DFT results

compound & case & theory & remark & result \\
\hline
first transition state in the aqueous cleavage of the Si-N bond of Si(NHSiH3)(OH)2-NHSiH3 (a cluster model of silicon nitride) by F⁻ & 3 further explicit waters, etchant at 1 mol/L, associative path; at this point: Si-F forms & B3LYP-D4/C-PCM & - & distance between the central Si and the leaving N 1.717 Å; imaginary frequency magnitude 101 cm⁻¹; length of the forming Si–F bond 2.328 Å; angle between the forming bond and the leaving-group bond 81 degrees \\
second transition state in the aqueous cleavage of the Si-N bond of Si(NH2)2F-NHSiH3 (a cluster model of silicon nitride) by water & 4 further explicit waters, in pure water, associative path; at this point: H transfer & B3LYP-D4/C-PCM & - & distance between the central Si and the leaving N 1.727 Å; imaginary frequency magnitude 901 cm⁻¹ \\
second transition state in the aqueous cleavage of the Si-N bond of Si(NHSiH3)(OH)2-NHSiH3 (a cluster model of silicon nitride) by HF with H3O⁺ & 3 further explicit waters, etchant at 1 mol/L, its parts already together, associative path; at this point: H transfer & B3LYP-D4/C-PCM & - & distance between the central Si and the leaving N 1.808 Å; imaginary frequency magnitude 976 cm⁻¹ \\
the gas-phase protolysis SiCl4 + N2H4 → SiCl3NHNH2 + HCl & - & ωB97X-D3(BJ) & - & new Si–N bond length in the first product 1.68 Å; Mayer bond order of the new Si-N bond in the first product 1.37; Hirshfeld charge q(Si) in the first product 0.37 e; new H–Cl bond length in the second product 1.28 Å; Mayer bond index for the H-Cl bond formed in the second product 0.99 \\
transition state in the aqueous cleavage of the Si-N bond of Si(OH)2-NH in the ring Si(OH)2NH(SiH2NH)2 (a cluster model of silicon nitride) by water & 3 further explicit waters, in pure water, direct path with no adduct; at this point: Si-O forms, Si-N breaks and 3 H transfers & B3LYP-D4/C-PCM & - & distance between the central Si and the leaving N 2.472 Å; imaginary frequency magnitude 195 cm⁻¹; length of the forming Si–O bond 1.884 Å; angle between the forming bond and the leaving-group bond 171 degrees \\
the fifth transition state in the aqueous cleavage of the Si-N bond of Si(NH2)(OH)2-NH2 (a cluster model of silicon nitride) by OH⁻ & 3 further explicit waters, etchant at 1 mol/L, associative path; at this point: H transfer & B3LYP-D4/C-PCM & - & distance between the central Si and the leaving N 2.042 Å; imaginary frequency magnitude 753 cm⁻¹ \\
the gas-phase reaction Si(CH3)2(N(CH3)2)2 + cyclo[OSiH2OSiH2] → Si(CH3)2(N(CH3)2)(OSiH2OSiH2N(CH3)2) & second reactant: a molecular model of a siloxane ring of two Si; surface modeled: silica & ωB97X-D3(BJ) & - & r(Si–N) of the reacting bond in the first reactant 1.73 Å; first-reactant Mayer bond order for the Si–N bond that undergoes reaction 1.09; atomic charge of Si in the first reactant from Hirshfeld population analysis 0.43 e; separation between the Si and O atoms of the second reactant's reacting bond 1.68 Å; Mayer bond order of the reacting Si-O bond in the second reactant 1.06; Hirshfeld charge of the reacting Si atom in the second reactant 0.5 e \\
fifth transition state in the aqueous cleavage of the Si-N bond of Si(NH2)3-NHSi(CH3)3 (a cluster model of SiCN) by water (helped by H3PO4) & 3 further explicit waters, etchant at 1 mol/L, associative path; at this point: H transfer & B3LYP-D4/C-PCM & the vibrations don't confirm a saddle & distance between the central Si and the leaving N 1.746 Å; imaginary frequency magnitude 24 cm⁻¹ \\
the transition state of the gas-phase reaction C6H5NH2 + cyclo[OSiH2OSiH2OSiH2OSiH2] → C6H5NHSiH2OSiH2OSiH2OSiH2OH & singlet path; second reactant: a molecular model of a siloxane ring of four Si; surface modeled: silica & ωB97X-D3(BJ) & - & length of the forming Si–N bond 1.87 Å; MBO of the forming Si–N bond 0.79 \\
second intermediate in the aqueous cleavage of the Si-N bond of Si(NH2)2-NH in the ring Si(NH2)2NH(SiH2NH) (a cluster model of silicon nitride) by water & 3 further explicit waters, in pure water, associative path; at this point: adduct & B3LYP-D4/C-PCM & - & distance between the central Si and the leaving N 2.079 Å; silicon–oxygen distance in the new bond 1.650 Å; new bond–leaving group bond angle 93 degrees \\
first intermediate of Si-N bond cleavage by HF in the silicon nitride cluster model Si(OH)3-N(SiH3)2 in water & 3 further explicit waters, etchant at 1 mol/L, associative path; at this point: adduct & B3LYP-D4/C-PCM & - & distance between the central Si and the leaving N 1.756 Å; silicon–fluorine distance in the new bond 1.752 Å; new bond–leaving group bond angle 91 degrees \\
third transition state in the aqueous cleavage of the Si-N bond of Si(NHSiH3)2(OH)-NHSiH3 (a cluster model of silicon nitride) by NH2OH (by its O) & 3 further explicit waters, etchant at 1 mol/L, associative path; at this point: Si-N breaks & B3LYP-D4/C-PCM & - & distance between the central Si and the leaving N 2.567 Å; imaginary frequency magnitude 114 cm⁻¹ \\
fourth transition state in the aqueous cleavage of the Si-N bond of SiF3-NHSi(OH)3 (a cluster model of silicon nitride) by HF2⁻ & 3 further explicit waters, etchant at 1 mol/L, associative path; at this point: Si-N breaks and H transfer & B3LYP-D4/C-PCM & - & distance between the central Si and the leaving N 3.048 Å; imaginary frequency magnitude 65 cm⁻¹ \\
first intermediate in the aqueous cleavage of the Si-N bond of Si(NH2)3-NHSiF3 (a cluster model of silicon nitride) by water & 3 further explicit waters, in pure water, associative path; at this point: adduct & B3LYP-D4/C-PCM & - & distance between the central Si and the leaving N 1.749 Å; silicon–oxygen distance in the new bond 2.006 Å; new bond–leaving group bond angle 88 degrees \\
the first transition state in the aqueous cleavage of the Si-N bond of Si(NH2)2(OH)-NHSiH3 (a cluster model of silicon nitride) by HF2⁻ & 3 further explicit waters, etchant at 1 mol/L, associative path; at this point: Si-F forms & B3LYP-D4/C-PCM & - & distance between the central Si and the leaving N 1.703 Å; imaginary frequency magnitude 124 cm⁻¹; length of the forming Si–F bond 2.472 Å; angle between the forming bond and the leaving-group bond 79 degrees \\
first intermediate in the aqueous cleavage of the Si-N bond of Si(NH2)2(OH)-NHSiH3 (a cluster model of silicon nitride) by HF with HCl & 3 further explicit waters, etchant at 1 mol/L, its parts already together, associative path; at this point: adduct & B3LYP-D4/C-PCM & - & distance between the central Si and the leaving N 1.710 Å; silicon–fluorine distance in the new bond 1.701 Å; new bond–leaving group bond angle 92 degrees \\